Computed values

| Compound | Space group | Case | Theory | Result |
|---|---|---|---|---|
| Ti2SeS | Imm2 | -0.75% biaxial strain in the (100) plane | DFT-PBEsol | ⟨v$_{F}$⟩ 2.224 10⁵ m/s |
| Pt2Mo-type VNi$_{2}$ | Immm | -1.5% biaxial strain in the (100) plane | DFT-PBEsol | ⟨v$_{F}$⟩ 3.357 10⁵ m/s; E$_{strain}$ 6.704 meV per atom; ⟨σ$_{∥}$⟩ (tension positive) -6.195 GPa |